Computed values

bare W(110) surface, surface W atom (bonded to H and 10 W; level with the adsorbate-free surface's top heavy atom; one of 2 alike) beside the adsorbed product of the step aniline → NHPh* + H* (aniline dissociates at a bond to H), areal coverage of 0.88 per square nanometer; RPBE ΔSCF on r2SCAN+rVV10 geometries (remark: its lab check passed, but had no case like this; the product may have lower forms); W 4f7/2 BE (vs. EF, one-point calibration to experiment): 31.20 eV; W 4f7/2 core-level shift with respect to the substrate line: -0.19 eV
gaseous tungsten hexachloride (WCl6), W atom (bonded to 6 Cl), isolated molecular species; RPBE ΔSCF on r2SCAN+rVV10 geometries (remark: its lab check passed, but lacked some of these elements; its calibration, in a metal, may not carry over; functionals disagree widely; less sure for a transition metal in a compound); W 4f7/2 CEBE (vs. vacuum, calibrated to one measured line): 42.65 eV
orthorhombic Hf₀.₅Zr₀.₅O₂ sandwiched between W(001) electrodes with 6.0 additional O atoms/nm², W atom (bonded to 1 O at 2.09 Å and 10 W at 2.73 to 3.23 Å; bonded to the added O; 3.1 Å into the electrode from the electrode's outer plane that the polarization points towards) at interstitial O (3.0 Å into the electrode from the electrode's outer plane that the polarization points towards) in a stack; LAK ΔSCF on r2SCAN geometries (remark: atoms' shifts narrowly missed their lab check; one small model of the interface; the stack has a lower, rebuilt form); W 4f7/2 BE (vs. EF, calibrated to one measured line): 31.39 eV; W 4f binding energy shift with respect to the average peak position within the electrode without the defect: 0.35 eV
bare Al(111) surface, W atom (in F5W; bonded to 5 F, and to 2 Al of the surface) of reacted WF6 (split into F5W (on Al) and F (on Al)), areal coverage of 0.91 per square nanometer; r2SCAN ΔSCF on r2SCAN+rVV10 geometries (remark: its lab check passed, but had no case like this; its calibration, in a metal, may not carry over; other products may be lower; less sure for a transition metal in a compound); W 4f7/2 BE (vs. EF, one-point calibration to experiment): 32.99 eV
Si₃N₄(0001) (β phase, NH₂: 6.0 nm⁻², NH: 6.0 nm⁻²), W atom (in F5W; bonded to 5 F, and to N of the surface) of the adsorbed product of the step N-H* + WF6 → N-WF5* + HF, areal coverage of 0.67 per square nanometer; r2SCAN ΔSCF on r2SCAN+rVV10 geometries (remark: its lab check passed, but had no case like this; its calibration, in a metal, may not carry over; the product may have lower forms; less sure, as electrons probably drifted into a level that the hole pulls down; functionals disagree widely; less sure for a transition metal in a compound); tungsten 4f7/2 ionisation energy referred to the adsorbate-free surface's vacuum level after calibration against a single measured line: 39.26 eV
pristine AlN (101̄0) facet, W atom (in F4W; bonded to 4 F, and to 2 N of the surface) of reacted WF6 (split into F4W (on Al and N) and 2 × F (on Al)), areal coverage of 1.08 per square nanometer; PBEsol ΔSCF on r2SCAN+rVV10 geometries (remark: its lab check passed, but had no case like this; its calibration, in a metal, may not carry over; other products may be lower; less sure, as electrons probably drifted into a level that the hole pulls down; less sure for a transition metal in a compound); tungsten 4f7/2 ionisation energy referred to the adsorbate-free surface's vacuum level after calibration against a single measured line: 39.71 eV
(2×2) phase of fcc-site O on Ir(111) at 1/4 ML coverage, W atom (in C4O4W; bonded to 4 C, and to O and 2 Ir of the surface) of reacted W(CO)6 (split into C4O4W (on Ir and O) and 2 × CO (on Ir)), areal coverage of 0.98 per square nanometer; r2SCAN ΔSCF on r2SCAN+rVV10 geometries (remark: its lab check passed, but had no case like this; its calibration, in a metal, may not carry over; other products may be lower; less sure for a transition metal in a compound); W 4f7/2 BE (vs. EF, one-point calibration to experiment): 31.01 eV
bare tetragonal W2N(001), of the β-Mo2N type, surface W atom (bonded to 3 N; 0.3 Å below the surface's top heavy atom; one of 8 alike); RPBE ΔSCF on r2SCAN+rVV10 geometries (remark: its lab check passed, but had no case like this; the surface is metastable, as it has a lower form; its calibration, in a metal, may not carry over); W 4f7/2 BE (vs. EF, one-point calibration to experiment): 31.91 eV